Computed values

anatase (TiO2), Co substitutional on Ti, charge 0, spin 1/2, about C2v symmetry, nucleus: O with 3 Ti at 1.93 to 1.98 Å, 3.83 Å from the atom with the most spin, mean of 4 alike by DD-PBE0 on HSE06 geometries (remark: a lower, rearranged state exists) -> ¹⁷O A_iso -1.15 MHz, ¹⁷O dipolar hyperfine coupling T (A∥ = a_iso + 2T) -1.11 MHz, ¹⁷O quadrupolar coupling constant CQ -1.19 MHz, N↑ − N↓ in the atom's Voronoi cell 0.006 electrons
wurtzite ZnO [P63mc], S on O's site, charge +1, spin 1/2, about C1 symmetry, nucleus: O with 4 Zn at 1.94 to 2.00 Å, 3.27 Å from the atom with the most spin, mean of 2 alike by PBEsol on HSE06 geometries (remark: this charge is never the stable one; not fully relaxed; probably depends on the cell's size; sensitive to the k-mesh) -> ¹⁷O A_iso -2.26 MHz, ¹⁷O dipolar hyperfine coupling T (A∥ = a_iso + 2T) -5.85 MHz, ¹⁷O quadrupolar coupling constant CQ 0.28 MHz, N↑ − N↓ in the atom's Voronoi cell 0.037 electrons